DFT results

According to r2SCAN, V<sub>4</sub>ZnCuC<sub>2</sub> (P-6m2, no. 187) has a density of 6.403 g/cm³, a mean distance to the nearest neighbour of 2.169 Å, a lattice constant a of 2.876 Å, a lattice constant c of 12.91 Å and a mean distance from the Zn site to its 12 nearest neighbours of 2.803 Å.